First-principles data

Q: What does r²SCAN+rVV10 give for orthorhombic La2InBi in Cmcm, #63?
A: The imaginary part of the dielectric constant due to interband transitions at 0.5 eV is 13, the imaginary part of the dielectric constant due to interband transitions at 0.75 eV is 15, the imaginary part of the dielectric constant due to interband transitions at 1 eV is 14, the imaginary part of the dielectric constant due to interband transitions at 1.25 eV is 13, the imaginary part of the dielectric constant due to interband transitions at 1.5 eV is 14 and the imaginary part of the dielectric constant due to interband transitions at 2 eV is 14.

Task: estimate the DFT-r2SCAN result for tetragonal Sc2CrRh5B2 in P4/mbm, #127.
Answer: imaginary part of the dielectric constant due to interband transitions at 3 eV 14 and imaginary part of the dielectric constant due to interband transitions at 5 eV 11

Q: What does DFT-r2SCAN give for Mg3In13 in P4/mmm?
A: The imaginary part of the dielectric constant due to interband transitions at 3 eV is 4.1 and the imaginary part of the dielectric constant due to interband transitions at 5 eV is 0.90.

Q: What does r²SCAN+rVV10 give for tetragonal CsIn2Bi2 in I4/mmm, #139?
A: The imaginary part of the dielectric constant due to interband transitions at 3 eV is 11 and the imaginary part of the dielectric constant due to interband transitions at 5 eV is 5.5.